[rev-vdW-DF2] RuAl(100) surface reaction AlH(N(CH3)2) → AlH + N(CH3)2 (Al termination, all species adsorbed) (remark: this method missed its lab check): activation barrier from the adsorbed reactant = 1.13 eV